Calculated properties

Compound  Space group  Case  Theory  Remark  Formation energy [eV]
Zr2TiNb3N6  No. 156  Va(N)[0] (site 1 of 6), 48 atoms per supercell, pure elements as reference  r2SCAN+SOC  -  3.34
ZrIrIn5  No. 123  Va(Ir)[0], 28 atoms per supercell, pure elements as reference  rev-vdW-DF2  doubtful: it includes the strain energy of another functional's geometry  0.82
CsGaSe2  No. 5  Va(Ga)[0] (site 2 of 2), 32 atoms per supercell, pure elements as reference  r2SCAN  -  4.11
V5Al2C3  No. 166  Va(C)[0] (site 2 of 2), 40 atoms per supercell, pure elements as reference  optPBE-vdW  doubtful: it includes the strain energy of another functional's geometry  1.42
GeSi3  No. 25  Ge(Si)[0] (next to 1 Ge and 3 Si), Ge-rich limit, 32-atom supercell  vdW-DF-cx  doubtful: it includes the strain energy of another functional's geometry  0.12
BeCdSSe  No. 156  Va(Be)[0], 36 atoms per supercell, pure elements as reference  r2SCAN  -  2.28
Sr3VN3  No. 63  Va(Sr)[0] (site 1 of 2), 28 atoms per supercell, pure elements as reference  r2SCAN+rVV10  -  2.58
LiNi2IO6  No. 146  Va(I)[0], 40 atoms per supercell, pure elements as reference  PBEsol  doubtful  3.44
KNaSn2Cl6  R3  neutral Na-on-Sn antisite (3-fold site), 30-atom cell, from the pure elements  PBEsol  -  -1.04
In2Ga3P3S3  No. 6  S(i)[0], 33 atoms per supercell, pure elements as reference  PBEsol  -  0.46
Ba2Cu2SSe2  No. 12  Va(Se)[0], 28 atoms per supercell, pure elements as reference  PET-MAD-S 1.6 (machine-learned potential)  -  3.91
In2GaN3  R3  neutral In vacancy (site 1 of 2), 24-atom cell, from the pure elements  PBEsol  -  6.04
MgPb2Se3  No. 164  Pb(Se)[0] (site 4 of 4), 48 atoms per supercell, pure elements as reference  PET-OMat-S (machine-learned potential)  -  3.45
Zr2BTe  No. 194  Va(Zr)[0], 32 atoms per supercell, pure elements as reference  r2SCAN+SOC  -  5.27
PbCd2Hg2Se5  P1  neutral Cd vacancy (site 2 of 2), 30-atom cell, from the pure elements  AM05  doubtful: it includes the strain energy of another functional's geometry  2.11
Y2ScN3  No. 36  Cu(i)[0], 36 atoms per supercell, pure elements as reference  r2SCAN  -  3.06
Sr2Rh4Sn3Sb  No. 115  Va(Sn)[0] (4-fold site), 30 atoms per supercell, pure elements as reference  r2SCAN+SOC  doubtful: it includes the strain energy of another functional's geometry  1.76
CaRhGeSi2  No. 107  Va(Ca)[0], 25 atoms per supercell, pure elements as reference  LAK  doubtful: it includes the strain energy of another functional's geometry  3.00
CaFe2Ni3  No. 191  Va(Fe)[0], 36 atoms per supercell, pure elements as reference  r2SCAN  -  1.24
Ca2ZrPt3Ge4  P-4m2  neutral Pt vacancy (5-fold site), 30-atom cell, from the pure elements  PET-OMat-S (machine-learned potential)  -  1.75
SnSb3  Pmm2  neutral Sn vacancy, 32-atom cell, Sn-rich  LDA  doubtful: it includes the strain energy of another functional's geometry  1.24
W2V2S7Se  No. 156  neutral vanadium antisite on the tungsten site (site 2 of 2), 36 atoms per supercell, pure elements as reference  PBEsol  doubtful: it includes the strain energy of another functional's geometry  -0.13
Cd2SSe  No. 160  H(i)[0], 48 atoms per supercell, pure elements as reference  LDA  doubtful: it includes the strain energy of another functional's geometry  1.05
Mg2ScZn  F-43m  neutral Sc-on-Mg antisite (next to 4 Mg and 4 Zn), 32-atom cell, from the pure elements  LDA  doubtful: it includes the strain energy of another functional's geometry  -0.12
Zn4SSe3  No. 121  Va(Se)[0] (site 1 of 2), 32 atoms per supercell, pure elements as reference  PBEsol  -  3.50
ZrTiNb2N4  No. 156  Ti(Zr)[0], 32 atoms per supercell, pure elements as reference  TM  doubtful: it includes the strain energy of another functional's geometry  0.03
AgInGa2  No. 123  Ag(In)[0], 32 atoms per supercell, pure elements as reference  SevenNet-0 (machine-learned potential)  -  -0.02
RuIr2NiAl4  No. 99  Ru(Ir)[0] (14-fold site), 32 atoms per supercell, pure elements as reference  PBEsol  -  0.18
Mo2S3Se  No. 160  Va(Se)[0] (site 1 of 2), 36 atoms per supercell, pure elements as reference  r2SCAN+D3(BJ)+SOC  doubtful: it includes the strain energy of another functional's geometry  2.75
CrMn2Pt  P4/mmm  neutral O interstitial, 32-atom cell, from the pure elements  r2SCAN  doubtful: the cell may not be fully relaxed  -3.34
RbK3Au2P2  No. 6  Rb(Au)[0], 32 atoms per supercell, pure elements as reference  r2SCAN+D3(BJ)  -  2.08
La5Ge2Sb  No. 69  Ge(i)[0], 32 atoms per supercell, pure elements as reference  PET-OMat-S (machine-learned potential)  -  0.01